DFT results

Formula, Space group, System, Method, Remark, Result, expt.
Al1 As1, -, "biaxial ε∥ = +2%, (111) plane", DSH, -, computed Eg^dir 2.628 eV, "unstrained Al1 As1 (zincblende, F-43m): smallest direct gap 3.03 eV (300 K, excitonic gap, high impurity content, photoluminescence)"
Pd5Ag4, I4/mmm, -, DFT (PBEsol), -, bulk elastic modulus 163 GPa, -
O2 S1 Sc2, P-3m1, -3% axial strain in the [0001] direction, PET-OMat-S+D3(BJ) (machine-learned potential), -, "total energy per atom referenced to zero strain 6.833 meV/atom; σ (uniaxial, tension positive) -5.407 GPa", -
SrMgS2O8, R-3, +3% biaxial strain in the (0001) plane, hybrid DFT (HSE06), -, strain perpendicular to the (0001) plane -2.571 %, -
Cu2CdGeSSe3, Cm, at 1 GPa, PET-MAD-S 1.6 (machine-learned potential), -, min. optical phonon freq. at Γ (imag. as negative) 45.94 1/cm, -
ordered Cs₀.₅KRb₀.₅AuP, Pm, "biaxial ε∥ = +1%, (001) plane", hybrid DFT (HSE06), -, cell volume per atom 31.7 Å3/atom, -
ordered NaVBr₂.₅Cl₀.₅, Amm2, -, vdW-DF2, not the ground state, formation energy -1.34 eV/atom, -
Ca1 In1 N1 Y2, P4/mmm, -, DFT (PBEsol), without LO-TO splitting, highest-frequency Γ mode without LO–TO splitting 390 1/cm, -
ordered GeS₀.₈Te₀.₂, I-4m2, -, SCAN+rVV10, -, computed E_gap 0.00 eV, -
C2 Sb1 Ti4 Zn1, P-6m2, -, DFT (r2SCAN), -, cell volume per atom 14.3 Å3/atom, -
Cu2CdGeTe2Se2, C2, -, PET-OMAD-S (machine-learned potential), -, bulk elastic modulus 56 GPa, -
In1 Pt2 Sc1, P6₃/mmc, -, r²SCAN+D3(BJ)-ATM, -, formation energy -1.00 eV/atom, -
Rb2PdS2, Immm, +0.5% uniaxial strain along [100], rVV10, -, computed Eg^dir 1.540 eV, -
Al3 As1 Sb2, P-3m1, -, PET-MAD-S 1.6 (machine-learned potential), -, formation energy -0.05 eV/atom, -
F2 I2 Pd1 Rb2, Pmm2, -, DFT (PBEsol), -, cell volume per atom 30.4 Å3/atom, -
In1 Rh3, I4/mmm, fixed Pd₃In cell, DFT (PBEsol), -, density of states within about 0.2 eV of the Fermi energy 1.136 states/eV per atom; average band velocity magnitude at EF 1.739 10⁵ m/s; direction-averaged ωp 2.683 eV; ab-plane unscreened plasma frequency 2.724 eV; c-axis Drude plasma frequency 2.600 eV; ρ × λ (directional average) 19.79 10⁻¹⁶ Ω m², -
BN, Fmm2, +2.25% shear strain between [001] and [100], hybrid DFT (HSE06), -, computed E_gap 4.68 eV, "unstrained BN (hexagonal, P63/mmc): band gap 5.8 eV (direct)"
Ba2 Cl1 N2, C2/c, -, hybrid DFT (HSE06), -, formation energy -1.24 eV/atom, -
P1 Ti1, Fm-3m, -, HISS, without LO-TO splitting, highest-frequency Γ mode without LO–TO splitting 362 1/cm, -
ordered ScGa₀.₅Al₁.₅P₃, P31m, -, DFT (r2SCAN), -, cell volume per atom 22.3 Å3/atom, -
LuSc3C2F4, Cm, -, rVV10, -, formation energy -2.52 eV/atom, -
Au1 Sc1 Te2, I-42d, -, AM05, -, cell volume per atom 32.4 Å3/atom, -
CaHfNi2, P4/mmm, -, PET-OMat-S (machine-learned potential), -, cell volume per atom 18.1 Å3/atom, -
Ba2 F6 Zn1, P-3m1, "uniaxial ε_[0001] = +1.5%, ε⊥ = 0", hybrid DFT (HSE06), -, computed E_gap 8.21 eV, -
Ac1 Cs1 Se2, P6₃/mmc, "biaxial ε∥ = +0.8%, (11-20) plane", DFT (PBEsol), -, total energy per atom referenced to zero strain 0.850 meV/atom; average of the two in-plane principal stresses (tension taken as positive) 0.455 GPa, -
Ge4 Ni3 Pt1 Ti4, P-43m, -, DFT (r2SCAN), -, formation energy -0.79 eV/atom, -
Pt3Se4Te2, P3m1, -0.8% uniaxial strain along [11-20], r²SCAN+D3(BJ), -, "density of states within about 0.2 eV of the Fermi energy 0.275 states/eV per atom; total energy per atom referenced to zero strain 0.521 meV/atom; σ (uniaxial, tension positive) -0.980 GPa", -
Al2 Co3 Zn1, P4/mmm, -, PET-OMat-S (machine-learned potential), -, bulk elastic modulus 170 GPa, -
Ni3Pd, I4/mmm, -, BLYP, -, density of states within about 0.2 eV of the Fermi energy 1.637 states/eV per atom; average band velocity magnitude at EF 2.443 10⁵ m/s; near-EF spin polarization -80.27 %; largest single-site spin moment (m_max) 0.738 μ_B, -
Cl6 Mo1 Na1, R-3, "uniaxial ε_[0001] = +3%, ε⊥ = 0", DFT (PBEsol), -, "density of states within about 0.2 eV of the Fermi energy 0.699 states/eV per atom; near-EF spin polarization 99.45 %; largest single-site spin moment (m_max) 0.728 μ_B; total energy per atom referenced to zero strain 1.405 meV/atom; σ (uniaxial, tension positive) 0.548 GPa", -
La3YS6, P3m1, -1.5% biaxial strain in the (11-20) plane, DFT (r2SCAN), -, min. optical phonon freq. at Γ (imag. as negative) 54.69 1/cm; average high-frequency dielectric constant 6.328; static refractive index n(0) averaged over directions 2.516, -
Sc1 W1, P4/nmm, fixed TiW cell, DFT (r2SCAN), -, product of resistivity and electron mean free path in the ab plane 8.894 10⁻¹⁶ Ω m²; ρλ product along [001] 16.95 10⁻¹⁶ Ω m², -